DFT results

r2SCAN meta-GGA run on MoRh3Zn2 (space group P4/mmm), (1 0 1) face, d_slab = 10.9 Å finished: surface energy per unit area = 2.2 J/m²
PET-OMat-S (machine-learned potential) run on SrRuGe3 (space group P63/mmc), (11-20) surface, 12.3 Å film finished: surface energy per unit area = 0.8 J/m²